Calculated properties

With r2SCAN+rVV10, we obtain for (benzene)(1,3-cyclohexadiene)ruthenium adsorbed on bare W(110) (coverage 0.88 per nm², intact) (remark: partly dissociated, with a bond stretched by over 18%) a Q_Bader(adsorbate), net of -2.32 e and an adsorption-induced work function change of -1.40 eV.
With r2SCAN on HSE06 geometries, we obtain for the C–P complex (CP–PIn) in indium phosphide (InP) (charge 0, spin 1/2, about Cs symmetry, nucleus: P with 4 In at 2.56 to 2.57 Å, 4.33 Å from the atom with the most spin) a Voronoi spin population of the atom of 0.030 electrons.
With r2SCAN+rVV10 on rescaled rev-vdW-DF2 geometries, we obtain for Rh in place of one Cu atom in the top plane of the Cu(100) surface (remark: the same calculation in rev-vdW-DF2 missed its lab check on pure metals) a formation energy of substitutional Rh on the Cu site (referenced to the elemental solids) of 0.42 eV and an energy change on moving the impurity to this site from an equivalent site 5.4 Å below the surface of 0.44 eV.
Calculations on a surface Ta atom (bonded to 5 O, and to O of the adsorbate; 1.9 Å below the adsorbate-free surface's top heavy atom) beside intact adsorbed EtOH on am-Ta2O5 with a surface OH concentration of 4.7 per nm² (coverage 0.79 per nm²) with HSE06 ΔSCF on r2SCAN+rVV10 geometries (remark: its lab check passed, but had no case like this; one small patch, and a learned potential made the glass; the surface is metastable, as it has a lower form; its calibration, in a metal, may not carry over; less sure for a transition metal in a compound) yield a Ta 4f7/2 core-level binding energy (CLBE, from the surface's pre-adsorption vacuum level, aligned to one measured peak) of 31.55 eV.
With r2SCAN+rVV10//rev-vdW-DF2, we obtain for the reaction HCOOH* → COOH* + H* on Rh(211) precovered with 9.4 CO per nm² (1.07 nm² cell) (remark: not checked against measurements; the layer rearranges into a higher form than its reference, and a lower one may exist; the slab's lower magnetic state isn't used) a reaction energy with each species adsorbed separately of 0.01 eV.
Calculations on the Al–F complex (AlSc–FO) in C-type scandia (charge +1, on the Sc site with 6 O at 2.12 Å, atom: Sc with 5 O at 2.03 to 2.16 Å and 1 F at 2.27 Å, 2.3 Å from the defect) with PBEsol ΔSCF on r2SCAN geometries (remark: such values missed their lab check, which had only other elements) yield a Sc 2p binding energy shift with respect to the corresponding site in the pristine bulk of 0.43 eV and a Sc 2p core-level binding energy shift relative to the average over Sc sites in the perfect crystal of 0.40 eV.
Calculations on the reaction H2S → SH* + H* (dissociative adsorption) on bare monoclinic HfO2(-111) (1.31 nm² cell) with r2SCAN+rVV10 (remark: charges from the smooth valence density) yield an AIM charge of the reacting Hf atom in the transition structure of 2.63 e, an AIM charge of the reacting O atom in the transition structure of -1.24 e, an AIM charge of the reacting S atom in the transition structure of -0.25 e and an AIM charge of the reacting H atom in the transition structure of 0.32 e.
Calculations on the Cu–Mg complex (CuZn–MgZn) in zinc oxide (ZnO) (charge +1, spin 1, about C1 symmetry, nucleus: Cu with 4 O at 1.89 to 1.90 Å, part of the defect and with the most spin) with r2SCAN on HSE06 geometries (remark: transition-metal guests' couplings missed their lab check; much of the isotropic part may be the PAW potential's error; the orbital term is left out, and may be large) yield a ⁶³Cu isotropic hyperfine constant of -192 MHz.
With r2SCAN molecular dynamics, we obtain for one impact of a neutral 5 eV Cl atom on clean Mo(110) (incident along the normal, on a line that passes 0.87 Å from Mo at the top and 0.84 Å from Mo 2.1 Å below the top, slab at 0 K, depths below the host's highest atom, negative above it) (remark: one trajectory, not a mean) a projectile dNN (t = 72.8 fs) of 2.46 angstrom, a projectile dNN (t = 177 fs) of 2.87 angstrom, a projectile dNN (t = 299.5 fs) of 2.43 angstrom, a projectile dNN (t = 415.9 fs) of 3.03 angstrom and a projectile dNN (t = 612.8 fs) of 2.31 angstrom.
With LAK on r2SCAN geometries, we obtain for silicon-doped Ga2O3 in the α (R-3c) phase (Si on 6.25% of Ga sites, 2.6×10²¹ Si atoms per cm³) (periodic array of neutral dopants, at the undoped r2SCAN lattice, no spin-orbit coupling) (remark: the same calculation in HSE06 missed its lab check) an electron effective mass from the plasma frequency (undoped host, rigid bands, same n) of 0.533 m_0 and an unscreened plasma energy of the undoped host in the rigid-band approximation at the same electron concentration of 2.59 eV.
Calculations on Mo_i in amorphous Y2Si2O7 (charge +3, mean over cells' lowest sites) with DFT-r2SCAN (remark: a learned potential made the glass) yield a Bader charge on the Mo atom of 1.91 e and a total spin magnetic moment of 3 μB.
With TASK on r2SCAN+rVV10 geometries, we obtain for Se-doped 2H-MoTe2 (P63/mmc) with 1% of Te sites substituted (2.6×10²⁰ cm⁻³) (bulk layered crystal, periodic array of neutral dopants, at the undoped r2SCAN+rVV10 lattice, no spin-orbit coupling) (remark: not checked against measurements) an energy of the K conduction-band valley above the conduction-band minimum (undoped host) of 0.026 eV, a doping-induced change in the K conduction-valley energy relative to the CBM of -0.011 eV, an undoped-host depth of the valence-band extremum at K below the valence-band edge of 0.038 eV and a Δ(E_VBM − E_K) of the valence valley at K on doping of 0.007 eV.
Calculations on an O atom (bonded to 3 In; 3.46 Å from the defect) at an O vacancy holding two H (charge 0; as two H on metals; the missing O was bonded to 3 In; nearest metals In at 2.0 Å, In at 2.1 Å, In at 2.2 Å, In at 3.3 Å and Zn at 3.3 Å) in amorphous In-Zn oxide (In:Zn = 5:1) with DFT-r2SCAN (remark: such values missed their lab check; a learned potential made the glass) yield a C_Q (e²qQ/h) of ¹⁷O of 3.55 MHz and an electric field gradient asymmetry parameter of 0.48.
Calculations on the reaction H2* → 2 H* on Al-terminated RuAl(100) precovered with 5.6 I per nm² (1.07 nm² cell) with rev-vdW-DF2 (remark: this method missed its lab check on clean surfaces' barriers; a stray imaginary mode, so a lower structure may lie near) yield an intrinsic activation energy of the surface step, from the adsorbed reactant of 0.92 eV.
With ωB97M-V//r2SCAN+rVV10, we obtain for the reaction Ca* + 2 F* + 2 C2H6(g) → Ca vacancy + Ca(C2H5)2(g) + 2 HF(g) at a top Ca atom (originally bonded to 7 F) on CaF2(111) slab (1.52 nm² cell) (remark: r2SCAN+rVV10 missed its lab check on which materials etch) an overall reaction energy per removed atom of 12.39 eV.
Calculations on substitutional Si on the C site near the interface of SiO2 on the polar faces of 4H-SiC, model 3 (3.8 Å into the 4H-SiC from interface 1, the Si face, (0001), of 4H-SiC against SiO2, at a site bonded to 4 Si) with DFT-HSE06 (remark: one site in one model; this method missed its lab check) yield an optical charge-transition level from charge +1 to 0, relative to the 4H-SiC VBM of 0.69 eV, a structural relaxation energy after vertical charging, q = +1 to q = 0 of 0.41 eV, an optical charge-transition level from charge 0 to +1, relative to the 4H-SiC VBM of -0.04 eV, a structural relaxation energy after vertical charging, q = 0 to q = +1 of 0.32 eV and a mass-weighted displacement ΔQ between charge states +1 and 0 of 1.0 amu^½ Å.
With rev-vdW-DF2, we obtain for OH adsorbed on Ir(211) precovered with 1.6 (MeCp) per nm² (1.82 nm² cell) a minimum bond length from adsorbed-species oxygen to surface iridium of 2.12 angstrom and a r(O–H) within the adsorbate of 0.98 angstrom.
Calculations on a shorted capacitor of polar (Pca21) Hf0.5Zr0.5O2 (111) between Ru(0001) electrodes (6 cation planes thick, ordered alloy, hcp Ru strained to fit the film, abrupt single-domain model, polarization counted from cubic fluorite, with Zr in place of all the outermost cations at its top interface, at the top electrode) with PBEsol with a finer k-mesh on r2SCAN+rVV10 geometries (remark: the same calculation in r2SCAN+rVV10 missed its lab check; includes any change in the interface's bonding) yield a switching-induced shift of the electron injection barrier (P away from minus toward the electrode) of -0.25 eV.
With RPBE at r2SCAN's lattice, we obtain for the Zr–O complex (Zr_Y–O_i) in cubic yttria [Ia-3, cubic] (charge -1, C1 symmetry, local vibrational mode: the 2nd highest of 3) (remark: its lab check passed, but had no case like this; may lie within the host's longitudinal optical band) an ω_harm of 625 cm-1.
Calculations on the band of the symmetric Ge-H stretch of GeH2 bonded to two Ge (one mode per cell) at the reacting site after the step Ge2H6(g) → Ge2H5* + H* (at the two atoms of one dimer (bare Ge and bare Ge)) on (001) face of silicon (2×1 structure, rest of the surface covered with H) (2.4 nm² cell) with rev-vdW-DF2 (remark: the product may have lower forms) yield an average length of the bonds undergoing the stretching vibration of 1.546 angstrom.
Calculations on the oxidative addition reaction Pt(CH3)2(CO)2 + N2H4 → Pt(CH3)2(NH2)2(CO)2 in the gas phase with r2SCAN-D4//ωB97X-D3(BJ) (remark: the same calculation in ωB97M-V missed its lab check on transition metals' reaction enthalpies) yield a ΔH of reaction at 298 K of 33.1 kJ mol⁻¹.
With rev-vdW-DF2, we obtain for an ordered monolayer of the phosphonic acid C10H6F17O3P (R-PO(OH)2 → RPO3H* + ½ H2, R = 1H,1H,2H,2H-perfluorodecyl) on bare θ-TaN(0001), Ta termination (remark: not checked against measurements; the uncoated surface has a lower, rebuilt form; a small difference, which magnifies errors; at one density or more, a head's P has sunk onto the metal, so it's no plain phosphonate; at one density or more, a packing that reacted further is lower, so the layer may not last; at one density or more, a proton has passed between the heads, so the equation gives their average form) an incremental reaction energy per added molecule (3.36 → 3.84 nm⁻², negative if exothermic) of -7.7 eV.
With transition-state theory with Eckart tunneling on ωB97M-V//ωB97X-D3(BJ), we obtain for the gas-phase protolysis GeCl2I2 + HI → GeClI3 + HCl (remark: this method missed its lab check on rates) a log10 of the per-collision reaction probability at 100 °C in the high-pressure limit of -24.1, a log10 of the per-collision reaction probability at 200 °C in the high-pressure limit of -19.9, a log10 of the per-collision reaction probability at 300 °C in the high-pressure limit of -17.2 and a log10 of the per-collision reaction probability at 400 °C in the high-pressure limit of -15.2.
Calculations on hydrogen interstitial (H_i) in low-density amorphous InGaZnO4, density 4.75 g/cc (168-atom sample no. 5, Fermi level at the conduction band minimum, against ½H2) with DFT-r2SCAN (remark: a learned potential made the glass; the activation energy is too high, to judge by measurements) yield a formation plus migration energy for long-range diffusion, from the lowest-energy site, charge state +1 of 0.50 eV.
With PBE0-D3(BJ)/SMD//B3LYP-D4 with 12 explicit outer waters, we obtain for the aqueous equilibrium [TiO(H2O)5]²⁺ + C6H6O3 ⇌ [Ti(C6H5O3)(OH)(H2O)3]²⁺ + 2 H2O (ligand, in any protonation state: maltolate) (remark: not checked against measurements, and ωB97M-V/SMD's mean absolute error on binding constants is 2.5 log units) a log Keq at 25 °C of 8.2.
With DFT-HSE06, we obtain for Pt substituting for Ti (PtTi) in cubic STO [Pm-3m, cubic] (remark: this charge state isn't settled) a distance between Pt and its nearest neighbor O in the +4 charge state of 1.86 angstrom, a magnitude of the Pt displacement from its lattice site for defect charge +4 of 0.01 angstrom, a distance between Pt and its nearest neighbor O in the +2 charge state of 1.87 angstrom, a magnitude of the Pt displacement from its lattice site for defect charge +2 of 0.00 angstrom, a distance between Pt and its nearest neighbor O in the +1 charge state of 1.94 angstrom and a magnitude of the Pt displacement from its lattice site for defect charge +1 of 0.01 angstrom.
Calculations on Co substituting for Si (CoSi) in zinc-blende Si0.5Ge0.5 (an ordered alloy, charge -1, spin 1, about Cs symmetry, nucleus: Ge with 1 Co at 2.36 Å and 3 Si at 2.39 to 2.40 Å, 2.36 Å from the atom with the most spin) with DFT-HSE06 (remark: the isotropic part lacks core polarization) yield a ⁷³Ge isotropic HF parameter a of -12.0 MHz and a uniaxial part (A∥ − A_iso)/2 of the Ge-73 hyperfine tensor of -0.55 MHz.
Calculations on Si on Hf's site in HfSiO4 [I41/amd] (net spin 0 μB at charge 0 and 1 μB at charge -1) with DFT-HSE06 (remark: such energies were too low in their lab check) yield a vertical emission energy for radiative capture of an electron by the defect in charge state 0 of 0.13 eV, a Franck-Condon photoionization energy for electron release from charge -1 of 4.30 eV, a vertical luminescence energy for valence-band hole capture, initial defect charge -1 of 2.94 eV and a vertical absorption energy for exciting a valence band electron to the defect at charge 0 of 7.11 eV.
With B3LYP-D4/C-PCM, we obtain for the hydrolysis TS of the Zn-Se bond in the ZnSe cluster model Zn(OH)(H2O)2-SeH, solvated in water (3 further explicit waters, in pure water, hydrolysis; at this point: Zn-Se breaks) an internuclear distance of the scissile Zn–Se bond to the leaving group of 3.366 angstrom and a magnitude of the imaginary frequency ν‡ of 56 cm-1.
Calculations on an In atom (bonded to 6 O; 3.78 Å from the defect) at an O vacancy with one H 2.9 Å away (charge -1; as H on metal; the missing O was bonded to 1 In and 2 Ga; the metals nearest to the vacant site are Ga at 1.4 Å, Ga at 1.6 Å, In at 2.2 Å, Ga at 2.8 Å and Ga at 3.5 Å) in amorphous 2:3:1 indium-gallium-zinc oxide with DFT-r2SCAN (remark: such values missed their lab check, which had only other elements; a learned potential made the glass; metals trap two of the electrons, and in HSE06 such forms are almost never as stable as charge +1) yield a ¹¹⁵In nuclear quadrupole coupling constant (C_Q) of -221 MHz and an electric field gradient asymmetry parameter of 0.78.
With DFT-r2SCAN, we obtain for an added chlorine atom in amorphous Ta50Si20N30 (mean over cells) (remark: not checked against measurements; a site's energy may be too low, if the glass itself settled; a most stable site has a host atom moved to another place, and a lower one may have been missed; the glass itself settled at a site, which makes this unsure; a learned potential made the glass) a zero-point shift in the most-stable-site solution energy relative to Cl2(g) of 0.03 eV.
Calculations on HfO2 with the monoclinic P21/c structure and dual cation substitution by Sc (12.5%) and Mo (6.25%) (stress-free, one quasi-random Hf26Sc4Mo2O64 cell) with DFT (LDA) (remark: not checked against measurements) yield a mean high-frequency relative permittivity of 5.34.